DFT results

When Al at the Σ3 (112)[1-10] symmetric tilt grain boundary (coherent twin) in bcc W (solute in place of W, solute density per area 8.13 nm⁻²) is calculated with r2SCAN meta-GGA, the d_min(Al-W) is 2.67 angstrom, the shortest Al–Al interatomic distance is 2.74 angstrom, the net atomic charge of the Al solute from Bader analysis is 1.47 e and the Δδ_n (normal expansion, relative to clean GB) is -0.10 angstrom.